Calculated properties

W substituting for Cu at the coincidence interface of Al-terminated θ-CuAl2(001) with two sheets of graphene, one solute atom per 1.08 nm², matched at 3:20 surface cells, rotated by 15°, graphene strained by 3.5% and -0.4% by rev-vdW-DF2 (remark: not checked against measurements; an idealized interface, with no sites tried inside the graphene) => solute segregation energy to the energetically preferred site from a substitutional site in bulk CuAl$_2$ (negative if bound) -0.05 eV
Mn substituting for Cu at the coincidence interface of Al-terminated θ-CuAl2(001) with Ti(0001), substituting on the most open Cu site, one solute atom per 1.08 nm², matched at 3:15 surface cells, rotated by 15°, Ti strained by 0.1% and -3.6% by r²SCAN (remark: not checked against measurements; an idealized interface, with no sites tried inside the Ti; the partner has distorted; the host has moments that may be an artifact; the interface was relaxed in a higher electronic state) => E$_{seg}$ vs. substitutional solute in bulk CuAl$_2$ (E$_{seg}$ < 0: segregation favored) -0.30 eV
Mo substituting for Al at the (211) twin boundary in θ-CuAl$_2$, substituting on the most compressed Al site, one solute atom per 0.74 nm² by r²SCAN (remark: not checked against measurements) => E$_{seg}$ vs. substitutional solute in bulk CuAl$_2$ (E$_{seg}$ < 0: segregation favored) -0.36 eV
Co on an Al site at the Al-terminated θ-CuAl$_2$(001)/Ta-terminated WC-type TaN(0001) coincidence interface, one solute atom per 1.08 nm², matched at 3:15 surface cells, rotated by 15°, TaN strained by 0.1% and -3.7% by GGA-PBEsol (remark: not checked against measurements; an idealized interface, with no sites tried inside the TaN; a lower, rearranged form isn't counted) => solute segregation energy to the energetically preferred site from a substitutional site in bulk CuAl$_2$ (negative if bound) -0.92 eV